Compound; Symmetry; Theory; Result
cubic double perovskite strontium aluminum tantalate; -; r2SCAN; "distance to the convex hull 0.0 meV per atom; atomisation energy per atom 6.59 eV/atom; D_calc 6.74 g/cc; formation energy with SOC -3.371 eV/atom"
YRhTe (yttrium rhodium telluride); F-43m, No. 216; r2SCAN; "shortest Rh–Te distance 2.82 Å; shortest Y–Rh distance 2.82 Å"